Simulation summary

1. BaMgO<sub>2</sub> [P4/nmm, #129]: PET-OMat-S (machine-learned potential) (remark: without LO-TO splitting) ω<sub>max</sub>(Γ) 519 1/cm
2. Sc<sub>4</sub>As<sub>3</sub>S [Cmmm, #65], at the lattice parameters of Sc<sub>4</sub>As<sub>3</sub>Se: HSE06 (remark: without LO-TO splitting) ω<sub>max</sub>(Γ) 282 1/cm
3. Mn2P [I4/mcm], +2.4% shear strain between [001] and [110]: PBEsol (remark: without LO-TO splitting) ω<sub>max</sub>(Γ) 514 1/cm
4. CdAlPSe [R3m, #160], at the lattice parameters of ZnAlPSe: LDA (remark: without LO-TO splitting) ω<sub>max</sub>(Γ) 480 1/cm